Computed values

| Compound | System | Theory | Remark | Infrared band strength per cell for out-of-plane polarisation [km/mol] |
|---|---|---|---|---|
| OH-terminated α-cristobalite SiO2(101) with 4.9 single Si-OH groups per nm² | band of the Si-O stretch of OH bonded to Si (mixed with the bend of OH bonded to Si; motion of the slab's own bonds; 6 modes per cell) at the reacting site before the step Ru(chd)(CO)3 → Ru(chd)(CO)2* + CO (chd = 1,3-cyclohexadiene), 1.6 nm² cell | r2SCAN+rVV10 | not checked against measurements | 470 |
| Si(100)-p(2×2) (clean, buckled dimers) | band of the antisymmetric N-C stretch of CH3 bonded to N (one mode per cell) at the reacting site after the step SiMe3(NMe2) → SiMe3* + NMe2*, 1.2 nm² cell | GGA-PBEsol | not checked against measurements; the product may have lower forms | 2.4 |